a shorted capacitor of wurtzite GaN (0001) between SrO-ended SrNbO3(001) electrodes (8 cation planes thick, cubic perovskite SrNbO3 strained to fit the film, abrupt single-domain model) was studied in LDA on r2SCAN+rVV10 geometries (remark: the same calculation in r2SCAN+rVV10 missed its lab check; an electrode reconstructed; carriers spilled into the film in r2SCAN+rVV10, so barriers and fields reflect a pinned band edge, not the interface; includes any change in the interface's bonding), where its n-type Schottky barrier for P away from the electrode relative to P toward it equals 2.52 eV.

a polar o-phase (Pca21) Hf₀.₅Zr₀.₅O₂ (001) layer between two grounded Si-terminated CoSi₂ (001) contacts (8 cation planes thick, ordered alloy, fluorite-type CoSi2 strained to fit the film, abrupt single-domain model, polarization counted from cubic fluorite, with 1/2 O added for each outermost cation at its top interface, at the top electrode) was studied in r2SCAN+rVV10 (remark: this method missed its lab check; the electrode is strained by up to 5.1%; includes any change in the interface's bonding), where its n-type Schottky barrier for P away from the electrode relative to P toward it equals 1.52 eV and its effective screening length equals 0.145 Å.

Within RPBE on r2SCAN+rVV10 geometries, a shorted PbTiO₃-based FeCAP (P4mm phase, (001) orientation) with Cu(001) electrodes (17 cation monolayers, TiO₂ terminal planes, fcc Cu metal strained in-plane to the ferroelectric, atomically sharp single-domain model) (remark: the same calculation in r2SCAN+rVV10 missed its lab check; the electrode is strained by up to 8.7%; carriers spilled into the film in r2SCAN+rVV10, so barriers and fields reflect a pinned band edge, not the interface; includes any change in the interface's bonding) is found to have an n-type Schottky barrier for P away from the electrode relative to P toward it of 0.92 eV.

Within RPBE on r2SCAN+rVV10 geometries, the NiAl(110)/w-ZnO(0001)/NiAl(110) heterostructure under short-circuit boundary conditions (film thickness 8 cation planes, CsCl-structured NiAl strained in-plane to match the film, atomically sharp interfaces, single-domain state) (remark: the same calculation in r2SCAN+rVV10 missed its lab check; carriers spilled into the film in r2SCAN+rVV10, so barriers and fields reflect a pinned band edge, not the interface; includes any change in the interface's bonding) is found to have an n-type Schottky barrier for P away from the electrode relative to P toward it of -0.98 eV.

a short-circuited Ir(111)/Hf₀.₅Zr₀.₅O₂(111)/Ir(111) capacitor with the film in the ferroelectric Pca2_1 phase (10 cation planes in the ordered alloy film, lattice mismatch taken up by straining the fcc iridium, sharp-interface monodomain model, polarization relative to the cubic fluorite parent) was studied in LDA on r2SCAN+rVV10 geometries (remark: the same calculation in r2SCAN+rVV10 missed its lab check; includes any change in the interface's bonding), where its n-type Schottky barrier for P away from the electrode relative to P toward it equals -0.13 eV.

Within PBEsol on r2SCAN+rVV10 geometries, an orthorhombic (Pca2_1) ZrO₂(001) ferroelectric capacitor with Mo(110) electrodes at zero bias (8 cation planes thick, bcc Mo strained to fit the film, abrupt single-domain model, polarization counted from cubic fluorite, with 1/2 O removed and 1/2 F added for each outermost cation at its top interface, at the top electrode) (remark: the same calculation in r2SCAN+rVV10 missed its lab check; includes any change in the interface's bonding) is found to have an n-type Schottky barrier for P away from the electrode relative to P toward it of -0.20 eV.

a shorted PbTiO₃-based FeCAP (P4mm phase, (001) orientation) with Rh(001) electrodes (16 cation planes thick, ending in TiO2 below and PbO above, fcc Rh strained to fit the film, abrupt single-domain model, at the top electrode) was studied in TASK on r2SCAN+rVV10 geometries (remark: the same calculation in r2SCAN+rVV10 missed its lab check; carriers spilled into the film in r2SCAN+rVV10, so barriers and fields reflect a pinned band edge, not the interface; includes any change in the interface's bonding), where its n-type Schottky barrier for P away from the electrode relative to P toward it equals 0.08 eV.

an orthorhombic (Pca2_1) Hf₀.₅Zr₀.₅O₂(001) ferroelectric capacitor with V(110) electrodes at zero bias (thickness 8 cation planes, chemically ordered alloy, bcc-V strained in plane to the ferroelectric, atomically sharp interfaces, monodomain, polarization with respect to the cubic fluorite phase) was studied in RPBE on r2SCAN+rVV10 geometries (remark: the same calculation in r2SCAN+rVV10 missed its lab check; includes any change in the interface's bonding), where its n-type Schottky barrier for P away from the electrode relative to P toward it equals 0.38 eV.

Within PBEsol with a finer k-mesh on r2SCAN+rVV10 geometries, a shorted capacitor of polar (Pca21) ZrO2 (001) between W(110) electrodes (8 cation planes thick, bcc W strained to fit the film, abrupt single-domain model, polarization counted from cubic fluorite, with 1 O added for each outermost cation at its top interface, at the bottom electrode) (remark: the same calculation in r2SCAN+rVV10 missed its lab check; includes any change in the interface's bonding) is found to have an n-type Schottky barrier for P away from the electrode relative to P toward it of -0.40 eV.

a short-circuited VN(111)/ZnO(0001)/VN(111) capacitor with a wurtzite film and N-terminated electrodes (sharp-interface monodomain model, 8 cation planes, VN (NaCl prototype, Fm-3m) strained to the film's in-plane cell) was studied in PBEsol with a finer k-mesh on r2SCAN+rVV10 geometries (remark: the same calculation in r2SCAN+rVV10 missed its lab check; an electrode reconstructed; a band edge is near the Fermi level in r2SCAN+rVV10, so carriers may spill into the film; includes any change in the interface's bonding), where its n-type Schottky barrier for P away from the electrode relative to P toward it equals 0.69 eV.

Within PBEsol on r2SCAN+rVV10 geometries, an orthorhombic (Pca2_1) HfO₂(001) ferroelectric capacitor with Cr(110) electrodes at zero bias (abrupt single-domain model, 8 cation planes across the film, bcc Cr lattice-matched to the film by strain, cubic fluorite as the polarization reference) (remark: the same calculation in r2SCAN+rVV10 missed its lab check; the electrode is strained by up to 5.4%; sensitive to spin; includes any change in the interface's bonding) is found to have an n-type Schottky barrier for P away from the electrode relative to P toward it of -0.16 eV.

the Pt(111)/wz-Al₀.₆₇Sc₀.₃₃N(0001)/Pt(111) heterostructure under short-circuit conditions (8 cation planes thick, ordered alloy with zigzag chains of the rarer cation, fcc Pt strained to fit the film, abrupt single-domain model, with Nb in place of the metal of the electrode's first plane at its top interface, at the bottom electrode) was studied in r2SCAN+rVV10 (remark: this method missed its lab check; an electrode reconstructed; includes any change in the interface's bonding), where its n-type Schottky barrier for P away from the electrode relative to P toward it equals -0.44 eV and its effective screening length equals -0.017 Å.

Within LDA on r2SCAN+rVV10 geometries, the VN/o-ZrO₂/VN stack in short circuit ((001)-oriented Pca2_1 film, V-terminated (111) electrodes) (abrupt monodomain MFM stack, ferroelectric of 8 cation layers, rs-VN strained to its lattice, P with respect to cubic fluorite) (remark: the same calculation in r2SCAN+rVV10 missed its lab check; the electrode is strained by up to 5.0%; includes any change in the interface's bonding) is found to have an n-type Schottky barrier for P away from the electrode relative to P toward it of -0.38 eV.

a shorted capacitor of polar (Pca21) Hf0.5Zr0.5O2 (001) between Ti-ended TiN(111) electrodes (8 cation planes thick, ordered alloy, rock-salt TiN strained to fit the film, abrupt single-domain model, polarization counted from cubic fluorite, with 1/2 O added and 1/2 H added for each outermost cation at its top interface, at the bottom electrode) was studied in PBEsol with a finer k-mesh on r2SCAN+rVV10 geometries (remark: the same calculation in r2SCAN+rVV10 missed its lab check; includes any change in the interface's bonding), where its n-type Schottky barrier for P away from the electrode relative to P toward it equals 0.49 eV.

Within TASK on r2SCAN+rVV10 geometries, an orthorhombic (Pca2_1) Hf₀.₅Zr₀.₅O₂(001) ferroelectric capacitor with W(110) electrodes at zero bias (8 cation planes thick, ordered alloy, bcc W strained to fit the film, abrupt single-domain model, polarization counted from cubic fluorite, with 1/2 O removed and 1/2 F added for each outermost cation at its top interface, at the top electrode) (remark: the same calculation in r2SCAN+rVV10 missed its lab check; includes any change in the interface's bonding) is found to have an n-type Schottky barrier for P away from the electrode relative to P toward it of -0.65 eV.

a shorted capacitor of wurtzite Al0.86Sc0.14N (0001) between Ni(111) electrodes (8 cation planes thick, ordered alloy with zigzag chains of the rarer cation, fcc Ni strained to fit the film, abrupt single-domain model) was studied in RPBE on r2SCAN+rVV10 geometries (remark: the same calculation in r2SCAN+rVV10 missed its lab check; includes any change in the interface's bonding), where its n-type Schottky barrier for P away from the electrode relative to P toward it equals -0.26 eV.